First-principles data

Task: estimate the r²SCAN result for tetragonal NbMo₇ (space group P4/mmm, #123).
Answer: plasma frequency 6.7 eV, root mean square electron velocity on the Fermi surface 0.80 ×10⁶ m/s, sum of the spin-up and spin-down DOS at the Fermi energy 0.43 per eV per atom, λ_ep 0.27, λ_tr 0.29 and energy below which phonons contribute 50% of the transport coupling constant λ_tr 25 meV

Task: estimate the r²SCAN result for tetragonal HfCuGe (space group I4/mmm, #139).
Answer: plasma frequency 4.4 eV, root mean square electron velocity on the Fermi surface 0.70 ×10⁶ m/s, Allen–Dynes logarithmically averaged phonon energy 16 meV, ħω̄_2 19 meV, λ⟨(ħω)²⟩ 65 meV² and phonon energy ħω where cumulative λ(ω) reaches λ/2 16 meV

Task: estimate the r²SCAN result for YHf2N3 (space group P-3m1).
Answer: plasma frequency 6.8 eV, root mean square electron velocity on the Fermi surface 0.95 ×10⁶ m/s, sum of the spin-up and spin-down DOS at the Fermi energy 0.25 per eV per atom, λ_ep 0.59, λ_tr 0.73 and energy below which phonons contribute 50% of the transport coupling constant λ_tr 24 meV

Task: estimate the r²SCAN result for trigonal Ni₂Ga₃ (space group P3̄m1, #164).
Answer: plasma frequency along the a axis 5.9 eV and plasma frequency ω_p along c 4.6 eV

Q: What does PBEsol give for orthorhombic NiPt₃ (space group Cmmm, #65)?
A: The majority-spin plasma energy is 5.2 eV, the density of states at the Fermi energy in the majority spin channel is 0.39 per eV per atom, the majority-spin electron–phonon coupling constant λ is 0.25, the transport e-ph coupling strength of majority-spin electrons is 0.26, the plasma frequency of the minority-spin carriers is 5.3 eV and the density of states at the Fermi energy in the minority spin channel is 1.29 per eV per atom.

Task: estimate the r²SCAN result for orthorhombic Ti₃Se (space group Cmcm, #63).
Answer: plasma frequency 2.3 eV, root mean square electron velocity on the Fermi surface 0.22 ×10⁶ m/s, sum of the spin-up and spin-down DOS at the Fermi energy 0.69 per eV per atom, λ_ep 0.46, λ_tr 0.45 and energy below which phonons contribute 50% of the transport coupling constant λ_tr 22 meV

Task: estimate the r²SCAN result for orthorhombic SrMg₆Zn₆ (space group Immm, #71).
Answer: plasma frequency 5.3 eV, root mean square electron velocity on the Fermi surface 0.79 ×10⁶ m/s, Allen–Dynes logarithmically averaged phonon energy 15 meV, ħω̄_2 18 meV, λ⟨(ħω)²⟩ 110 meV² and phonon energy ħω where cumulative λ(ω) reaches λ/2 13 meV

Task: estimate the PBEsol + spin-orbit coupling result for L12 Pt₃In.
Answer: plasma frequency 3.9 eV, root mean square electron velocity on the Fermi surface 0.35 ×10⁶ m/s, sum of the spin-up and spin-down DOS at the Fermi energy 0.73 per eV per atom, λ_ep 0.37, λ_tr 0.38 and energy below which phonons contribute 50% of the transport coupling constant λ_tr 11 meV

Q: What does r²SCAN give for tetragonal ThOs₂Si₂ (space group I4/mmm, #139)?
A: The plasma frequency is 4.3 eV, the root mean square electron velocity on the Fermi surface is 0.51 ×10⁶ m/s, the sum of the spin-up and spin-down DOS at the Fermi energy is 0.48 per eV per atom, the λ_ep is 0.34, the λ_tr is 0.36 and the energy below which phonons contribute 50% of the transport coupling constant λ_tr is 12 meV.

Q: What does PBEsol + spin-orbit coupling give for tetragonal Ir₂HfAl (space group I4/mmm, #139)?
A: The plasma frequency is 5.1 eV, the root mean square electron velocity on the Fermi surface is 0.85 ×10⁶ m/s, the sum of the spin-up and spin-down DOS at the Fermi energy is 0.21 per eV per atom, the λ_ep is 0.24, the λ_tr is 0.29 and the energy below which phonons contribute 50% of the transport coupling constant λ_tr is 10 meV.

Q: What does r²SCAN give for cubic Hf₂C (space group Fd3̄m, #227)?
A: The plasma frequency is 2.9 eV, the root mean square electron velocity on the Fermi surface is 0.38 ×10⁶ m/s, the Allen–Dynes logarithmically averaged phonon energy is 20 meV, the ħω̄_2 is 36 meV, the λ⟨(ħω)²⟩ is 230 meV² and the phonon energy ħω where cumulative λ(ω) reaches λ/2 is 17 meV.

Task: estimate the PBEsol result for orthorhombic Fe₅Pt (space group Cmmm, #65).
Answer: majority-spin plasma energy 4.6 eV, density of states at the Fermi energy in the majority spin channel 0.19 per eV per atom, majority-spin electron–phonon coupling constant λ 0.089, transport e-ph coupling strength of majority-spin electrons 0.085, plasma frequency of the minority-spin carriers 3.3 eV and density of states at the Fermi energy in the minority spin channel 0.46 per eV per atom

Q: What does r²SCAN give for hexagonal La₃Pt₂CuIn₃ (space group P6̄2m, #189)?
A: The plasma frequency is 3.5 eV, the root mean square electron velocity on the Fermi surface is 0.46 ×10⁶ m/s, the sum of the spin-up and spin-down DOS at the Fermi energy is 0.52 per eV per atom, the λ_ep is 0.40, the λ_tr is 0.43 and the energy below which phonons contribute 50% of the transport coupling constant λ_tr is 9.9 meV.

Task: estimate the r²SCAN result for Ti4NbC4 (space group I4/m).
Answer: plasma frequency along the a axis 3.9 eV and plasma frequency ω_p along c 3.2 eV

Q: What does r²SCAN give for La2RhSi3 (space group P6/mmm)?
A: The plasma frequency is 2.7 eV, the root mean square electron velocity on the Fermi surface is 0.43 ×10⁶ m/s, the sum of the spin-up and spin-down DOS at the Fermi energy is 0.32 per eV per atom, the λ_ep is 0.30, the λ_tr is 0.27 and the energy below which phonons contribute 50% of the transport coupling constant λ_tr is 16 meV.

Task: estimate the PBEsol + spin-orbit coupling result for rhombohedral Ta₂Nb₃Mo₂ (space group R3̄m, #166).
Answer: plasma frequency 6.4 eV, root mean square electron velocity on the Fermi surface 0.51 ×10⁶ m/s, sum of the spin-up and spin-down DOS at the Fermi energy 1.00 per eV per atom, λ_ep 0.59, λ_tr 0.55 and energy below which phonons contribute 50% of the transport coupling constant λ_tr 20 meV